Calculated properties

ωB97M-V//ωB97X-D3(BJ) run on gaseous Cr(CO)4(PH3), name: tetracarbonyl(phosphine)chromium (remark: a ground state's spin is unsure) finished: ΔE for cation relaxation from the neutral equilibrium structure = -0.57 eV
ωB97M-V//ωB97X-D3(BJ) run on gaseous Hf(OMe)4(SMe2), name: (dimethyl sulfide)tetramethoxohafnium finished: ΔE for cation relaxation from the neutral equilibrium structure = -1.08 eV
ωB97M-V//ωB97X-D3(BJ) run on gaseous Zr(SiH3)(NMe2)3, name: tris(dimethylamido)(silyl)zirconium finished: ΔE for cation relaxation from the neutral equilibrium structure = -0.80 eV